Computed values

At the r2SCAN+rVV10 with HSE06 band edges level, Pnnm RuSb2(010) on Fm-3m SrF2(110) shows a valence-band offset (RuSb2 minus SrF2) of 4.22 eV and a conduction-band offset (RuSb2 minus SrF2) of -4.33 eV.

At the r2SCAN+rVV10 level, Immm Sr2PdO3(001) with a P4/nmm LaOBr(001) overlayer shows a work of separation of 0.357 J/m^2, a shortest interatomic distance across the interface of 3.18 angstrom and an interface dipole potential step ΔV of 0.218 eV.

At the r2SCAN+rVV10 with HSE06 band edges level, Fm-3m Rh2P(100) on F-43m CdS(100) (remark: this method failed a lab check: a barrier's change between two metals on one substrate) shows an electron injection barrier of 0.0453 eV and a hole injection barrier of 2.06 eV.

At the r²SCAN level, GdCuAs2 (P4/nmm) shows a formation energy of -0.92 eV/atom.

At the r2SCAN+rVV10 level, the ZrSiSe/1L InSe contact shows an ideal work of separation (unrelaxed) of 0.283 J/m^2, an interfacial spacing of 3.24 angstrom, a work function Φ of the contact of 4.87 eV and a vacuum level shift on adding the 2D layer of 0.0155 eV.

According to r2SCAN+rVV10, F-43m YNiBi(110) with a F-43m InSb(110) overlayer has a work of separation of 1.68 J/m^2, a shortest interatomic distance across the interface of 2.58 angstrom and an interface dipole potential step ΔV of 0.326 eV.

At the r2SCAN+rVV10 level, I-4 Cu2ZnSnSe4(100) with a Fm-3m Al(100) overlayer shows a shortest interatomic distance across the interface of 2.44 angstrom and an interface dipole potential step ΔV of -0.288 eV.

At the r2SCAN+rVV10 level, I-42d MgGeP2(110) with an Im-3m Nb(100) overlayer (remark: this method failed a lab check: work of separation) shows a work of separation of 3.60 J/m^2.

At the r2SCAN+rVV10 level, a stack of two InGeTe monolayers shows a kn of 35.5 GPa/nm, a shear stiffness Ks of 11.1 GPa/nm and a vertical separation Δz from the lower layer's top atom to the upper layer's bottom atom of 3.41 angstrom.

At the r2SCAN+rVV10 level, Fm-3m RaF2(110) with an I-4 Ni3P(110) overlayer shows a shortest interatomic distance across the interface of 2.11 angstrom and an interface dipole potential step ΔV of 2.11 eV.

According to r2SCAN+rVV10 with HSE06 band edges, I4/mmm Hf3Te2(001) on C2/c NdNbO4(110) (remark: this method failed a lab check: a barrier's change between two metals on one substrate; 4f levels left out) has an electron injection barrier of 3.35 eV and a hole injection barrier of 1.84 eV.

At the r2SCAN+rVV10 level, P6_3/mmc MoS2(0001) with a Fm-3m Co(111) overlayer shows a shortest interatomic distance across the interface of 2.17 angstrom and an interface dipole potential step ΔV of 0.374 eV.

At the r2SCAN+rVV10 with HSE06 band edges level, LaOI on SbI3 (remark: this method failed a lab check: barrier for holes) shows a valence-band offset (SbI3 minus LaOI) of 0.535 eV.

According to r2SCAN+rVV10 with HSE06 band edges, I222 Ag2BaSnS4(010) on R-3m Ba2PCl(0001) has a valence-band offset (Ag2BaSnS4 minus Ba2PCl) of -0.662 eV and a conduction-band offset (Ag2BaSnS4 minus Ba2PCl) of -1.16 eV.

According to r2SCAN+rVV10 with HSE06 band edges, F-43m ZnS(110) on Pnma LaGaO3(100), fit 2 has a valence-band offset (ZnS minus LaGaO3) of 2.00 eV and a conduction-band offset (ZnS minus LaGaO3) of -0.101 eV.

According to r2SCAN+rVV10, Pnma GeSe(001) with a Fm-3m CoSi2(110) overlayer (remark: this method failed a lab check: work of separation) has a work of separation of 0.969 J/m^2.

According to r2SCAN+rVV10, the TiTe2/1L GaSe contact has an ideal work of separation (unrelaxed) of 0.270 J/m^2, an interfacial spacing of 3.42 angstrom, a work function Φ of the contact of 5.03 eV and a vacuum level shift on adding the 2D layer of -0.150 eV.

According to r2SCAN+rVV10 with HSE06 band edges, P3121 Se(10-10) on Fm-3m SrO(100) has a valence-band offset (Se minus SrO) of 0.820 eV and a conduction-band offset (Se minus SrO) of -2.38 eV.

At the r²SCAN level, YRh3Si2 (Imma) shows a rigidity modulus of 103 GPa and a modulus of elasticity of 262 GPa.

According to r2SCAN+rVV10 with HSE06 band edges, WS2/BiOI bilayer has a conduction-band offset (WS2 minus BiOI) of 0.967 eV.

According to r2SCAN+rVV10 with HSE06 band edges, I-43m Ca4Al6O13(100) on P4/nmm CaHI(001) has a valence-band offset (Ca4Al6O13 minus CaHI) of -0.967 eV and a conduction-band offset (Ca4Al6O13 minus CaHI) of 0.716 eV.

At the r2SCAN+rVV10 with HSE06 band edges level, P-3m1 CaMg2Sb2(0001) on P-3m1 Cs2PtC2(11-20) shows a valence-band offset (CaMg2Sb2 minus Cs2PtC2) of 0.327 eV and a conduction-band offset (CaMg2Sb2 minus Cs2PtC2) of -0.0128 eV.

At the r2SCAN+rVV10 level, P-3m1 CaMg2As2(10-11) with a Pnma Fe3C(110) overlayer shows a shortest interatomic distance across the interface of 2.33 angstrom and an interface dipole potential step ΔV of 1.50 eV.

At the r2SCAN+rVV10 level, Fm-3m RbBr(110) on I-42d CuInSe2(110) shows a work of separation of 0.347 J/m^2, a shortest interatomic distance across the interface of 2.73 angstrom and an interface dipole potential step ΔV of -1.78 eV.